Computed values

amorphous InGaZnO4, O atom (bonded to 1 In and 2 Ga; 3.06 Å from the defect) at interstitial H (charge -1; as H on metal; nearest metals Ga at 1.9 Å, In at 1.9 Å, Ga at 3.2 Å, Ga at 3.2 Å and Ga at 3.4 Å) / DFT-r2SCAN (remark: such values missed their lab check; a learned potential made the glass; usually not the lowest form at this charge; includes a lasting rearrangement of the glass) / nuclear quadrupole coupling constant C_Q of ¹⁷O: 4.93 MHz / EFG tensor asymmetry: 0.52